{"compound": "non-crystalline Si0.78B0.13Ca0.09O0.39N0.97", "method": "r2SCAN+rVV10", "remark": "a learned potential made the glass", "phonon heat capacity Cv(500 K) in the harmonic approximation [J/g·K]": 0.970, "phonon heat capacity Cv(600 K) in the harmonic approximation [J/g·K]": 1.04}
{"compound": "non-crystalline HfO2–BaO (78 mol% HfO2, 22 mol% BaO)", "method": "r2SCAN+rVV10", "remark": "a learned potential made the glass", "phonon heat capacity Cv(500 K) in the harmonic approximation [J/g·K]": 0.317, "phonon heat capacity Cv(600 K) in the harmonic approximation [J/g·K]": 0.326}